Computed values

Formula & Space group & System & Functional & Remark & Directionally averaged lattice thermal conductivity κ_lat at 300 K from r2SCAN+U with van der Waals corrections [W/m-K] & Lattice thermal conductivity along the least conductive direction at 300 K (BTE, r2SCAN+U) [W/m-K] & r2SCAN+U Boltzmann-transport phonon thermal conductivity anisotropy factor (highest/lowest direction) at T = 300 K \\
\hline
NiGaAlO4 & Imma & temperature: 300 & Boltzmann equation in r2SCAN+U+rVV10 & without scattering by spins & 41.6 & 40.25 & 1.06 \\